Calculations on the gas-phase reaction In(SiMe3)Cl2 → InCl2 + SiMe3 with PBE0-D3(BJ) yield an In-L bond length in the reactant (L = leaving ligand, bound through Si) of 2.579 Å, a total WMBO to the leaving ligand of 0.85, a relaxed force constant (1/compliance constant) of the scissile bond of 115 N/m, a Bader charge of the leaving ligand in the reactant of 0.21 e and a vertical electronic dissociation energy (unrelaxed fragments) of 275 kJ/mol.

Calculations on the gas-phase reaction In(SiH3)Cl2 → InCl2 + SiH3 with PBE0-D3(BJ) yield an In-L bond length in the reactant (L = leaving ligand, bound through Si) of 2.555 Å, a total WMBO to the leaving ligand of 0.92, a relaxed force constant (1/compliance constant) of the scissile bond of 126 N/m, a Bader charge of the leaving ligand in the reactant of 0.07 e and a vertical electronic dissociation energy (unrelaxed fragments) of 258 kJ/mol.